Calculated properties

Compound	System	Method	Remark	Energy of the crystal that it was cut from relative to the bulk monoclinic (P21/c) phase [meV per cation]
freestanding (011)-oriented Hf0.5Zr0.5O2 thin film 5 cation layers thick, cut from the ferroelectric orthorhombic Pca2_1 phase	polar axis c, Hf and Zr in alternate planes, bare	r2SCAN+rVV10	not checked against measurements	38.7
free-standing (110) slab of tetragonal (P42/nmc) HfO2 with 6 cation layers	indexed on a 3.6 × 3.6 × 5.2 Å cell, in-plane lattice relaxed, with areas as cut, bare, held to its symmetry	PBEsol on r2SCAN+rVV10 geometries	not checked against measurements	134.8
a free-standing (112) film of 8 cation layers cut from tetragonal (P42/nmc) ZrO2	indexed on a 3.6 × 3.6 × 5.2 Å cell, with 5 H2O taken up on each face per 37 Å² cell	one-shot HSE06 on r2SCAN+rVV10 orbitals and geometries	not checked against measurements	96.6